Computed values

Rb<sub>2</sub>NaNiF<sub>6</sub> [Fm-3m, No. 225], (110) surface, 5.9 Å thick film by r²SCAN (remark: doubtful) => largest atomic spin magnetic moment 0.880 μB
AuSn5P4 [I4/mmm], (100) surface, 5.9 Å film by HSE => calculated bandgap energy 0.00 eV
BaNiGa<sub>2</sub> [Cmcm, No. 63] by TM => average DOS within approximately ±0.2 eV of the Fermi level 0.598 states/eV per atom
chalcopyrite AgGaS2 [I-42d] by HSE => calculated largest spacing between adjacent energy levels near the Fermi level 2.229 eV, calculated highest occupied to lowest unoccupied eigenvalue gap 2.229 eV [observed: band gap 2.73 eV (chalcopyrite, 300 K)]
AgCu<sub>2</sub>Al [P4mm, No. 99], (110) surface, 10.9 Å thick film by r²SCAN => avg. NN distance r<sub>NN</sub> 2.520 angstrom, extent of the slab's atomic coordinates along the surface normal 8.664 angstrom, shortest interatomic distance 2.449 angstrom
NiAs-type MgTe [P63/mmc], Ru substituting for Mg, 1 in 24 by PBEsol+DMFT => maximum dynamically screened moment of a d shell in the paramagnetic state 0.000 μB, largest instantaneous d-shell magnetic moment 1.201 μB
Li2Sc2Ti3RuO12 [P1] by HSE => net magnetic moment μ 0.10 Bohr magnetons per atom
InGa2TeSe2 [P1], P substituting for Se (site 4 of 4), 1 in 12 by HSE06+D3(BJ) => calculated largest spacing between adjacent energy levels near the Fermi level 0.840 eV, calculated highest occupied to lowest unoccupied eigenvalue gap 0.000 eV
SrLaCu<sub>2</sub>As<sub>2</sub> [P-3m1, No. 164], (11-20) surface, 8.3 Å thick film by PET-MAD-S 1.6 (machine-learned potential) => surface energy 1.07 J m-2
LiVSi<sub>2</sub>O<sub>6</sub> clinopyroxene [C2/c, No. 15], (001) surface, 4.9 Å thick film by r²SCAN => conduction band minimum below the vacuum level 4.65 eV
Lu<sub>2</sub>TiSiO<sub>7</sub> [Cm, No. 8], N<sub>O</sub> center (site 3 of 5), 1 of 21 replaced by vdW-DF-C09 (remark: doubtful: it includes the strain energy of another functional's geometry) => substitution energy E<sub>sub</sub> 4.93 eV
Y<sub>4</sub>SiSeS<sub>2</sub> [P2/m, No. 10] by MVS => average DOS within approximately ±0.4 eV of the Fermi level 0.311 states/eV per atom
YScZnIn [F-43m, No. 216], neutral Va<sub>In</sub> center, relative to the pure elements, supercell of 32 atoms by GGA-PBEsol => defect formation energy 1.92 eV
vacancy-ordered double perovskite rubidium hexabromostannate(IV) by DFT-LDA => cell volume per atom 31.1 Å³/atom
Zr<sub>3</sub>VIn<sub>2</sub>C<sub>2</sub> [P3m1, No. 156] by MACE-MPA-0 (machine-learned potential) => bulk modulus B 130 GPa
ScZr<sub>4</sub>N<sub>5</sub> [I4/m, No. 87], (110) surface, 15.2 Å thick film by DFT-LDA => work function 2.71 eV
SrPd<sub>5</sub>Bi<sub>2</sub> [Immm, No. 71], (001) surface, 11.5 Å thick film by HSE => average DOS within approximately ±0.2 eV of the Fermi level 0.461 states/eV per atom
Cs<sub>2</sub>BrClF<sub>2</sub> [I4mm, No. 107], neutral Cl<sub>Br</sub> center, periodic cell with 30 atoms by OFR2 => calculated largest spacing between adjacent energy levels near the Fermi level 2.904 eV, calculated highest occupied to lowest unoccupied eigenvalue gap 2.904 eV
Ca<sub>2</sub>Ir<sub>2</sub>Al<sub>3</sub> [C2/m, No. 12] by PET-MAD-S 1.6 (machine-learned potential) => E<sub>f</sub> -0.78 eV per atom
TlCu<sub>2</sub>TaS<sub>4</sub> [Pm, No. 6], Sb<sub>Ta</sub> center, 1 of 4 replaced by r²SCAN => calculated largest spacing between adjacent energy levels near the Fermi level 1.067 eV, calculated highest occupied to lowest unoccupied eigenvalue gap 1.067 eV
FeNi5B6 [Amm2], neutral Fe-on-Ni antisite (site 2 of 3), 36-atom cell by r²SCAN => average DOS within approximately ±0.4 eV of the Fermi level 0.308 states/eV per atom, spin polarization near the Fermi level -7.22 %, cell spin magnetic moment 6.553 μB, largest atomic spin magnetic moment 1.703 μB
Ba<sub>2</sub>Au<sub>5</sub>Ag<sub>5</sub> [Pmmm, No. 47] by r²SCAN => average DOS within approximately ±0.4 eV of the Fermi level 0.384 states/eV per atom
Ti<sub>2</sub>GaN [R3m, No. 160], (11-20) surface, 8.9 Å thick film by GGA-PBEsol => calculated bandgap energy 0.00 eV
Ta<sub>2</sub>V<sub>3</sub>Ni [R-3m, No. 166] by GGA-PBEsol => average DOS within approximately ±0.4 eV of the Fermi level 1.124 states/eV per atom
lanthanum(II) bromide [R3m, No. 160], 2D sheet, 4L by BEEF-vdW => work function 4.30 eV
PdAuAg<sub>4</sub> [C2/m, No. 12], (100) surface, 8.5 Å thick film by GGA-PBEsol => surface energy 1.23 J m-2
ZrTi<sub>3</sub>C<sub>2</sub> [P-3m1, No. 164], neutral Va<sub>Zr</sub> center, relative to the pure elements, supercell of 36 atoms by rev-vdW-DF2 (remark: doubtful: it includes the strain energy of another functional's geometry) => defect formation energy 4.86 eV
KSr<sub>2</sub>RuO<sub>5</sub> [Immm, No. 71], (010) surface, 9.1 Å thick film by HSE (remark: not the ground state) => work function 5.18 eV
Zr<sub>3</sub>Fe<sub>2</sub>Cu<sub>2</sub>P<sub>4</sub> [P-3m1, No. 164], Ta<sub>Zr</sub> center (next to 6 Cu and 6 P), 1 of 9 replaced by GGA-PBEsol => substitution energy E<sub>sub</sub> 2.12 eV
ZnGePAs [I212121], S substituting for P, 1 in 8 by r²SCAN => lattice parameter along the a axis 5.576 angstrom, lattice parameter b 5.559 angstrom, c-axis lattice parameter 11.02 angstrom, average of the 4 shortest interatomic distances from the doping site 2.444 angstrom, change in cell volume per atom 0.794 %
Ti3Sn [Pm-3m] by BEEF-vdW => average DOS within approximately ±0.4 eV of the Fermi level 1.543 states/eV per atom
alpha-osmium tetraphosphide [P2<sub>1</sub>/c, No. 14], (010) surface, 14.0 Å thick film by GGA-PBEsol => conduction band minimum below the vacuum level 4.95 eV